PdPbI6 (R-3m) | DFT (LDA) (remark: doubtful: it includes the strain energy of another functional's geometry) | ΔE_f -0.64 eV/atom
hR24-WB3 (R-3m) | SCAN (remark: doubtful: it includes the strain energy of another functional's geometry) | ΔE_f -0.25 eV/atom
ScTi4In5 (P4/mmm) | DFT-r2SCAN (remark: doubtful: it includes the strain energy of another functional's geometry) | ΔE_f -0.32 eV/atom
Au2AgSb (P4/mmm) | DFT-r2SCAN | ΔE_f 0.06 eV/atom